Calculated properties

compound  case  method  remark  q_TS(Br) of the reacting atom (Bader) [e]
W(110) with 0.9 Br per nm² on its terrace  etch step *WBr2 + *Br → WBr3(g) (the W is an adatom, and takes Br from the terrace), 1.13 nm² cell  r2SCAN+rVV10  -  -0.53
Br-covered Ru(0001) (1.0 Br atoms per nm² on the terrace)  etch step *RuBr + *Br → RuBr2(g) (the Ru is an adatom, and takes Br from the terrace), 1.01 nm² supercell  r2SCAN+rVV10  -  -0.40
Br-covered Cu(100) (3.9 Br atoms per nm² on the terrace)  etch step *CuBr + *Br → CuBr2(g) (the Cu is an adatom, and takes Br from the terrace), 1.01 nm² supercell  r2SCAN+rVV10  -  -0.47
Ir(111) with 1.0 Br per nm² on its terrace  etch step *IrBr + *Br → IrBr2(g) (the Ir is an adatom, and takes Br from the terrace), 1.02 nm² cell  r2SCAN+rVV10  the saddle may be that of another motion  -0.30
Br-covered Mo(110) (3.6 Br atoms per nm² on the terrace)  etch step *MoBr + *Br → MoBr2(g) (the Mo is an adatom, and takes Br from the terrace), 1.12 nm² supercell  r2SCAN+rVV10  -  -0.57
NiAl(110) at a terrace Br density of 1.1 per nm²  etch step *Al + *Br → AlBr(g) (the Al is an adatom, and takes Br from the terrace), 0.92 nm² supercell  r2SCAN+rVV10  -  -0.68